RPBE on r²SCAN geometries gives molybdenum on the cobalt site (Mo(Co)) in cobalt silicide (CoSi2) in Fm-3m (remark: not checked against measurements) a solution energy (against bulk Mo and bulk Co) of 2.52 eV.
RPBE on r²SCAN geometries gives ruthenium on the nitrogen site (Ru(N)) in hafnium nitride (HfN) in Fm-3m (remark: not checked against measurements) a solution energy (against bulk Ru and N2) of 6.50 eV.